Calculated properties

When an Au interstitial defect in diamond cubic Si (space group Fd-3m) (1×10²⁰ cm⁻³ of defects in the +1 charge state, neglecting phonon-carrier scattering) is calculated with r²SCAN + T-matrix and Boltzmann transport (remark: this method missed its lab check on dopants that give free carriers; rough, as an atom is too loosely held to be harmonic), the mean phonon relaxation rate due to defect scattering at 1 THz is 9.2 ns⁻¹, the mean phonon relaxation rate due to defect scattering at 1.5 THz is 30 ns⁻¹, the mean phonon relaxation rate due to defect scattering at 2 THz is 580 ns⁻¹, the mean phonon relaxation rate due to defect scattering at 3 THz is 42 ns⁻¹, the mean phonon relaxation rate due to defect scattering at 4 THz is 120 ns⁻¹ and the mean phonon relaxation rate due to defect scattering at 6 THz is 120 ns⁻¹. We ran r²SCAN with HSE06 band edges on a F interstitial defect in GaInZnO4 (space group R3m) (growth conditions chosen to minimise the dopant's formation energy, F chemical potential -2.84 eV referenced to the element) (remark: a lower state may be missing; not checked against measurements) and found that its E_f(q = -1, E_F = E_VBM) is 4.32 eV and its defect formation enthalpy with the Fermi energy at midgap is 2.81 eV. When gaseous NbO2 (name: niobium dioxide) is calculated with r²SCAN-D4//ωB97X-D3(BJ) (remark: not checked against measurements), the ionisation energy (vertical) is 7.92 eV, the EA_vert is 1.58 eV, the adiabatic electron affinity is 1.66 eV and the vertical detachment energy (VDE) of the anion is 1.67 eV. When the magnesium–zirconium neutral-atom pair in isolation (lowest state found, referenced to the free atoms) is calculated with scalar-relativistic Hartree-Fock (remark: not checked against measurements), the pair interaction energy at an interatomic distance of 1.1 Å is 69.40 eV, the pair interaction energy at an interatomic distance of 1.2 Å is 47.77 eV, the pair interaction energy at an interatomic distance of 1.3 Å is 33.03 eV, the pair interaction energy at an interatomic distance of 1.4 Å is 23.15 eV, the pair interaction energy at an interatomic distance of 1.5 Å is 16.58 eV and the pair interaction energy at an interatomic distance of 1.6 Å is 12.19 eV. When zinc blende AlN with La on 16.7% of the cation sites (stress-free, one quasi-random Al40La8N48 cell) is calculated with DFT (PBEsol) (remark: not checked against measurements), the energy relative to the wurtzite phase is 1.8 meV per formula unit. We ran DFT (PBEsol) on a 3-atom Rh cluster on bare TiN(111), ending in Ti (lowest flat-lying form) (remark: includes a change of the slab's own moment; the slab's magnetism may be an artefact) and found that its shortest Rh-Rh distance in the cluster is 2.86 angstrom, its shortest distance to a surface Ti atom is 2.35 angstrom, its Bader charge transfer from the cluster to the support (positive when the cluster loses electrons) is -2.86 e, its total Hirshfeld spin moment of the cluster is 0.0 Bohr magnetons and its cluster adhesion energy referenced to the unrelaxed gas-phase cluster in its supported shape (positive means bound) is 17.54 eV. We ran scalar-relativistic Hartree-Fock on the fluorine–calcium neutral-atom pair in isolation (lowest state found, referenced to the free atoms) (remark: not checked against measurements) and found that its pair interaction energy at an interatomic distance of 0.4 Å is 847.5 eV, its pair interaction energy at an interatomic distance of 0.45 Å is 636.9 eV, its pair interaction energy at an interatomic distance of 0.5 Å is 475.6 eV, its pair interaction energy at an interatomic distance of 0.6 Å is 261.1 eV, its pair interaction energy at an interatomic distance of 0.7 Å is 146.6 eV and its pair interaction energy at an interatomic distance of 0.8 Å is 85.75 eV. We ran r²SCAN+rVV10 on a shorted capacitor of tetragonal (P4mm) PbZr0.5Ti0.5O3 (001) between Ag(001) electrodes (17 cation planes thick, ending in (Zr,Ti)O2, ordered alloy, fcc Ag strained to fit the film, abrupt single-domain model, planes counted from the interface that the polarization points away from) (remark: not checked against measurements) and found that its N(E_F) in cation plane 1 is 0.0052 per eV per cation, its N(E_F) in cation plane 2 is 0.0013 per eV per cation, its N(E_F) in cation plane 3 is 0.00029 per eV per cation, its N(E_F) in cation plane 4 is 3.3e-05 per eV per cation, its N(E_F) in cation plane 5 is 1.1e-05 per eV per cation and its N(E_F) in cation plane 6 is 1.1e-06 per eV per cation. We ran r2SCAN meta-GGA on an In atom (bonded to 4 O and 1 H; to 6 O without the defect; 1.79 Å from the defect) at an O vacancy holding two H (charge +2; as one H on metal and a hydroxyl; the missing O was bonded to 1 In and 2 Ga; nearest metals In at 1.8 Å, Ga at 1.8 Å, Ga at 2.7 Å, Ga at 2.9 Å and Ga at 3.5 Å) in amorphous ternary oxide containing indium and gallium in a mole ratio of 3 to 1 (remark: such values missed their lab check, which had only other elements; a learned potential made the glass) and found that its quadrupole coupling constant C_Q of ¹¹⁵In is 289 MHz and its quadrupolar asymmetry parameter η_Q is 0.28. We ran r2SCAN meta-GGA on the fcc Ir(111) / D023 Al3Zr(114) junction (bottom layer named first, 28:3 surface-cell coincidence, residual strain ≤ 1.4%, close-packed rows at 13° to those of the preceding crystal) (remark: an idealized interface) and found that its interlayer distance, lower Ir to upper Al3Zr is 2.21 angstrom, its nearest-neighbour Ir–Al distance from the lower Ir to the upper Al3Zr is 2.41 angstrom and its nearest-neighbour Ir–Zr distance from the lower Ir to the upper Al3Zr is 2.57 angstrom. We ran r²SCAN-D4/SMD//B3LYP-D4 on the aqueous cleavage of the Si-O bond of Si(OCH3)2(CH2OC(O)(CH2CH2CH3))-OCH3 by acid hydrolysis with H3O⁺ (with 3 extra explicit water molecules and 1 M etchant, via an associative route) (remark: this method missed its lab check; the change with temperature is unreliable; probably too high, as the hydronium must stay beside the bond) and found that its per-bond log10 TST rate (rate in s⁻¹) for 1 M etchant at T = 80 °C is 1.4 and its per-bond log10 TST rate (rate in s⁻¹) for 1 M etchant at T = 160 °C is 1.5. When the gas-phase dissociative electron attachment e⁻ + FeCpCl(CO) → FeCp(CO) + Cl⁻ is calculated with PBE0-D3(BJ)//ωB97X-D3(BJ) (remark: not checked against measurements; a ground state's spin is unsure), the 0 K thermochemical threshold energy is -0.26 eV. When the gas-phase dissociation SnFCl3 → SnFCl2 + Cl is calculated with PBE0-D3(BJ)//ωB97X-D3(BJ) (remark: not checked against measurements), the ΔE_diss(0 K) is 3.49 eV. When Sr on Zr's site in monoclinic ZrO2 (space group P21/c) (charge -2) is calculated with r2SCAN meta-GGA (remark: such values missed their lab check), the initial-state O 1s core-level shift (CLS, binding-energy scale) from the perfect lattice for one atom in the shell 2.3 Å from the defect center, ranked 3rd of the shell's 3 site classes by decreasing value is -0.93 eV, the initial-state O 1s core-level binding energy shift relative to the pristine crystal for an atom 2.3 Å from the defect center (2nd highest value among 3 inequivalent site types at that distance) is -0.81 eV, the O 1s binding energy shift from the defect-free crystal in the initial-state approximation, for one atom 2.3 Å from the defect centre (highest value of 3 site types at this distance) is -0.69 eV, the mean O 1s BE shift vs. defect-free bulk in the initial-state approximation (2 atoms 2.4 Å from the defect centre, lower-valued of 2 groups at this distance) is -0.76 eV, the initial-state O 1s core-level binding energy shift relative to the pristine crystal for an atom 2.4 Å from the defect center (higher value of 2 inequivalent site types at that distance) is -0.57 eV and the O 1s E_B(defective) − E_B(pristine) in the initial-state picture for an atom 2.5 Å from the defect centre is -0.74 eV. We ran ωB97M(2)//PBE0-D3(BJ) on the gas-phase reaction YCp2(hmds) → YCp2 + hmds (hmds: bis(trimethylsilyl)amido) (remark: not checked against measurements) and found that its reaction enthalpy for bond cleavage at 298 K is 472.5 kJ/mol. We ran PBE0-D3(BJ)/SMD//B3LYP-D4 with no outer waters on the aqueous conversion of [Ni(OH)3(H2O)3] (octahedral, doublet) to [Ni(OH)3(H2O)2] (trigonal bipyramidal, quartet) (stoichiometry completed with H₂O(l)) (remark: not checked against measurements) and found that its standard Gibbs energy difference (products − reactants) at 25 °C is -11.4 kJ/mol.